Computed values

crystal & space group & method & result \\
\hline
Mn₃Al & Pmmm & r2SCAN & states at the Fermi level per eV per atom of its element (Mn 3d) 0.47; states at the Fermi level per eV per atom of its element (Al 3p) 0.19 \\
Ta₂V₃Rh & P6₃/mmc & r2SCAN & states at the Fermi level per eV per atom of its element (Ta 5d) 0.70; states at the Fermi level per eV per atom of its element (V 3d) 0.92; states at the Fermi level per eV per atom of its element (Rh 4d) 0.63 \\
NbRh₃Ga₂ & P4/mmm & r2SCAN & states at the Fermi level per eV per atom of its element (Nb 4d) 0.77; states at the Fermi level per eV per atom of its element (Rh 4d) 0.29; states at the Fermi level per eV per atom of its element (Ga 4s) 0.011; states at the Fermi level per eV per atom of its element (Ga 4p) 0.083 \\
SrCu3Rh4O12 & Im-3 & r2SCAN+U & states at the Fermi level per eV per atom of its element (Sr 4d) 0.054; states at the Fermi level per eV per atom of its element (Cu 3d) 0.072; states at the Fermi level per eV per atom of its element (Rh 4d) 0.79; states at the Fermi level per eV per atom of its element (O 2p) 0.29 \\
Ti₄FeIr₅ & P4/mmm & r2SCAN & states at the Fermi level per eV per atom of its element (Ti 3d) 0.88; states at the Fermi level per eV per atom of its element (Fe 3d) 0.62; states at the Fermi level per eV per atom of its element (Ir 5d) 0.56 \\
CaTa2Ru3 & P4/mmm & r2SCAN & states at the Fermi level per eV per atom of its element (Ca 3d) 0.13; states at the Fermi level per eV per atom of its element (Ta 5d) 0.22; states at the Fermi level per eV per atom of its element (Ru 4d) 0.31 \\
CuNb4S8 & P63/mmc & r2SCAN & states at the Fermi level per eV per atom of its element (Cu 3d) 0.46; states at the Fermi level per eV per atom of its element (Nb 4d) 1.10; states at the Fermi level per eV per atom of its element (S 3p) 0.22 \\
Fe14IrGe & Cmmm & r2SCAN & states at the Fermi level per eV per atom of its element (Fe 3d) 0.52; states at the Fermi level per eV per atom of its element (Ir 5d) 0.37; states at the Fermi level per eV per atom of its element (Ge 4s) 0.068; states at the Fermi level per eV per atom of its element (Ge 4p) 0.20 \\
ordered Ta₁.₅Nb₁.₅B₂ & Amm2 & r2SCAN & states at the Fermi level per eV per atom of its element (Ta 5d) 0.26; states at the Fermi level per eV per atom of its element (Nb 4d) 0.38; states at the Fermi level per eV per atom of its element (B 2p) 0.081 \\
Y₈Ge₃AsS₄ & R3̄m & r2SCAN & states at the Fermi level per eV per atom of its element (Y 4d) 0.24; states at the Fermi level per eV per atom of its element (Ge 4s) 0.001; states at the Fermi level per eV per atom of its element (Ge 4p) 0.12; states at the Fermi level per eV per atom of its element (As 4s) 0.001; states at the Fermi level per eV per atom of its element (As 4p) 0.047; states at the Fermi level per eV per atom of its element (S 3p) 0.038 \\
NiPdGa & Pnma & r2SCAN & states at the Fermi level per eV per atom of its element (Ni 3d) 0.73; states at the Fermi level per eV per atom of its element (Pd 4d) 0.28; states at the Fermi level per eV per atom of its element (Ga 4s) 0.064; states at the Fermi level per eV per atom of its element (Ga 4p) 0.33 \\
SrRhAl₄Si₂ & P4/mmm & r2SCAN & states at the Fermi level per eV per atom of its element (Sr 4d) 0.15; states at the Fermi level per eV per atom of its element (Rh 4d) 0.11; states at the Fermi level per eV per atom of its element (Al 3p) 0.19; states at the Fermi level per eV per atom of its element (Si 3p) 0.15 \\
Rh3SiB & P21/m & r2SCAN & states at the Fermi level per eV per atom of its element (Rh 4d) 0.71; states at the Fermi level per eV per atom of its element (Si 3p) 0.19; states at the Fermi level per eV per atom of its element (B 2p) 0.11 \\
Hf₄TiCu & P4/mmm & r2SCAN & states at the Fermi level per eV per atom of its element (Hf 5d) 0.63; states at the Fermi level per eV per atom of its element (Ti 3d) 1.03; states at the Fermi level per eV per atom of its element (Cu 3d) 0.087 \\
NiPdVSe₄ & Imma & r2SCAN & states at the Fermi level per eV per atom of its element (Ni 3d) 0.27; states at the Fermi level per eV per atom of its element (Pd 4d) 0.44; states at the Fermi level per eV per atom of its element (V 3d) 0.79; states at the Fermi level per eV per atom of its element (Se 4p) 0.31 \\
MgZr2TaN4 & P2/m & r2SCAN & states at the Fermi level per eV per atom of its element (Zr 4d) 0.50; states at the Fermi level per eV per atom of its element (Ta 5d) 0.59; states at the Fermi level per eV per atom of its element (N 2p) 0.10 \\
BaCoSn & P4/nmm & r2SCAN+rVV10 & states at the Fermi level per eV per atom of its element (Ba 5d) 0.83; states at the Fermi level per eV per atom of its element (Co 3d) 0.51; states at the Fermi level per eV per atom of its element (Sn 5s) 0.013; states at the Fermi level per eV per atom of its element (Sn 5p) 0.47 \\
Cs₂Se₂Cl & C2/m & r2SCAN+rVV10 & states at the Fermi level per eV per atom of its element (Se 4p) 0.040; states at the Fermi level per eV per atom of its element (Cl 3p) 0.00 \\
Zr₁₁Co₄Cu₉ & Cmmm & r2SCAN & states at the Fermi level per eV per atom of its element (Zr 4d) 1.00; states at the Fermi level per eV per atom of its element (Co 3d) 0.65; states at the Fermi level per eV per atom of its element (Cu 3d) 0.13 \\
LiLaPu2N4 & Cmcm & r2SCAN & states at the Fermi level per eV per atom of its element (La 5d) 0.021; states at the Fermi level per eV per atom of its element (La 4f) 0.004; states at the Fermi level per eV per atom of its element (Pu 6d) 0.013; states at the Fermi level per eV per atom of its element (Pu 5f) 0.11; states at the Fermi level per eV per atom of its element (N 2p) 0.006 \\
Ba₄RhTi₃O₁₂ & P3m1 & r2SCAN & states at the Fermi level per eV per atom of its element (Ba 5d) 0.025; states at the Fermi level per eV per atom of its element (Rh 4d) 2.10; states at the Fermi level per eV per atom of its element (Ti 3d) 0.028; states at the Fermi level per eV per atom of its element (O 2p) 0.15 \\
Mn₂FeRh & I4̄m2 & r2SCAN & states at the Fermi level per eV per atom of its element (Mn 3d) 0.29; states at the Fermi level per eV per atom of its element (Fe 3d) 0.63; states at the Fermi level per eV per atom of its element (Rh 4d) 0.21 \\
BaPd2Ag3 & P6/mmm & r2SCAN & states at the Fermi level per eV per atom of its element (Ba 5d) 0.32; states at the Fermi level per eV per atom of its element (Pd 4d) 0.14; states at the Fermi level per eV per atom of its element (Ag 4d) 0.036 \\
PdAgSb₄ & P2₁/c & r2SCAN & states at the Fermi level per eV per atom of its element (Pd 4d) 0.23; states at the Fermi level per eV per atom of its element (Ag 4d) 0.13; states at the Fermi level per eV per atom of its element (Sb 5s) 0.066; states at the Fermi level per eV per atom of its element (Sb 5p) 0.55 \\